Calculated properties

ωB97M-V/SMD//B3LYP-D4 with no outer waters predicts that [Ru(C6H5N3)2(H2O)4]3+ in water (octahedral, doublet, ligand bound by 2 ring N, protonated at ring N ×2; ligand, in any protonation state: benzotriazole) has a Ru partial atomic charge (IAO) of 1.34 e, a mean intrinsic atomic orbital charge per benzotriazole ligand of 0.38 e, an IAO group charge averaged over the water ligands of 0.23 e, a partial charge on the most positive H atom from intrinsic atomic orbital analysis of 0.454 e and an unpaired spin population on the Ru atom of 0.92.